Computed values

r²SCAN ΔSCF on r²SCAN+rVV10 geometries predicts that an N atom (in C2H8NSi; bonded to 2 C and Si; accepting an H bond from O) of the adsorbed product of the step O-SiH(NMe2)2* → O-SiH2(NMe2)* + MeN=CH2 (earlier: SiH(NMe2)3 binds at O-H and loses NMe2 as HNMe2) on amorphous SiO2 with 4.1 OH per nm² (coverage 0.69 per nm²) (remark: not checked against measurements; one small patch, and a learned potential made the glass; the surface is metastable, as it has a lower form; the product may have lower forms) has a N 1s XPS chemical shift vs. gas-phase SiH[N(CH3)2]3 (N bonded to 2 C and Si) of 1.07 eV, an initial-state term of the nitrogen 1s core-level shift (CLS), taking nitrogen bonded to 2 C and Si in an isolated SiH[N(CH₃)₂]₃ molecule as zero of 1.65 eV and a final-state (screening) part of the N 1s shift (relative to N bonded to 2 C and Si in gaseous SiH(NMe2)3) of -0.58 eV.